Simulation summary

At the r²SCAN+rVV10 level, Sc2TiPt3 in #71 shows a surface energy of the lowest termination of the easiest face of 1.51 J/m² and a work function of the lowest termination of the easiest face of 3.74 eV.
According to the study of a defect (r²SCAN, against HSE06's band edges, with one trapped carrier's self-interaction removed), interstitial Na in GeSe2 in Fdd2 has a defect's formation energy in mid-gap, under the growth that favours it of 0.01 eV and an interstitial's formation energy in mid-gap, from its element of -2.12 eV.
At the DFT (PBEsol) level, O_i in V3B2 in #127 shows a binding energy of one added O atom of 1.80 eV, a volume that one added O atom takes up of 6.6 Å³ and a change of the cell's net moment with one O atom added of 0.00 μB.
At the DFT (r2SCAN) level, the (105) face of NbBe4 in #139 shows a surface energy of 3.12 J/m².
According to DFT (r2SCAN), Ti2TaSi2 in #127 has a shear modulus of 118 GPa and a Young's modulus of 288 GPa.
At the DFT (r2SCAN) level, Na_i in DyPtBi in #216 (remark: 4f moments left out) shows a binding energy of one added Na atom of -1.07 eV, a voltage for one added Na atom of -1.07 V, a volume that one added Na atom takes up of 12.7 Å³ and a change of the cell's net moment with one Na atom added of 0.00 μB.
According to DFT (r2SCAN), the (0001) face of Zr3Te2S4 in #164 has a surface energy of 0.03 J/m².
At the r²SCAN+rVV10 level, the (11-20) face of ZnInGaO4 in #160 shows a semilocal electron affinity of 4.29 eV and a semilocal ionisation energy of 6.11 eV.
According to DFT (r2SCAN), the (001) face of MgMn5O8 in #119 has a surface energy of 0.70 J/m².
According to DFT (r2SCAN), the (-111) face of Ag2PbP2O7 in #2 has a surface energy of 0.36 J/m².
At the r²SCAN+rVV10 level, Sc3CdO in #221 shows a formation energy of -1.55 eV per atom.
At the hybrid DFT (HSE06) level, ordered Ge0.125Si0.875 in #199 shows a calculated least direct gap of 1.23 eV and a calculated band gap with spin-orbit coupling of 1.08 eV.
According to r²SCAN+U, the (100) face of SrCa3Ni4(SO4)8 in #5 has a surface energy of 0.55 J/m².
At the DFT (r2SCAN) level, K2FeC4O4 in Fddd shows a depth of the self-trapped hole's level of 1.77 eV and a hole self-trapping energy of 0.798 eV.
At the DFT (r2SCAN) level, Mg2AgAl in #63 shows a formation energy of -0.12 eV per atom.
According to RPBE, the (010) face of BaZnOSe in #63 has an adsorption energy of H by RPBE of 1.94 eV.
According to DFT (r2SCAN), BiScSe3 in #11 has a volume of 28.1 Å³ per atom.
According to r²SCANh, Zn26AlS27 in #216 has a magnetic moment of 0.00 μB per atom.
According to r²SCAN+U, Mn2Ge3O8 in C2/m has a formation energy of -1.97 eV per atom.
At the DFT (r2SCAN) level, the (332) face of Th3P4-type La3Se4 shows a surface energy of 0.63 J/m².
According to DFT (r2SCAN), the (10-10) face of NbW8 in #148 has a work function of 4.76 eV.
At the r²SCAN+rVV10 level, H_i in wurtzite CdTe shows a binding energy of one added H atom of -1.95 eV, a volume that one added H atom takes up of 1.3 Å³ and a change of the cell's net moment with one H atom added of 1 μB.
At the DFT (r2SCAN) level, the (101) face of YPd2Ga in #62 (remark: on (101), next to Pd and Y) shows an energy of H2S's fragments side by side in r2SCAN of -2.30 eV.
At the DFT (r2SCAN) level, Ca3Mg in #123 shows a shear modulus of 11 GPa and a Young's modulus of 27 GPa.
At the DFT (r2SCAN) level, Ba3ZnB5O10(PO4) in #31 shows a calculated least direct gap of 5.57 eV.
According to DFT (r2SCAN), huanzalaite (MgWO4) has a magnetic moment of 0.00 μB per atom.
At the r²SCAN, against HSE06's band edges level, Rh_Sn in ZnSn2O5 in #63 shows a defect's donor level, below the conduction-band bottom of 1.65 eV, a defect's acceptor level, above the valence-band top of 2.15 eV and a defect's deepest level, from the nearer band edge of 1.09 eV.
According to DFT (r2SCAN), the (01-11) surface of alpha-Ta2C in P-3m1 (remark: on (01−11), next to Ta) has a barrier to splitting adsorbed H2O in r2SCAN of 0.18 eV, an energy of H2O's fragments side by side in r2SCAN of -2.65 eV and a transition-state energy for splitting H2O in r2SCAN of -0.668 eV.
At the RPBE level, In5Bi3 in #140 (remark: relaxed again to a c axis 10% longer than its try's) shows an adsorption energy of CO by RPBE of -0.01 eV.
At the r²SCAN+rVV10 level, the (101) face of BiNbO4 in #52 shows a surface energy of 0.90 J/m².
At the DFT (r2SCAN) level, Cd4TeSe3 in Pmm2 shows a formation energy of -0.71 eV per atom.
At the r²SCAN+rVV10 level, MgGa2H8 in #164 shows a calculated band gap of 4.19 eV.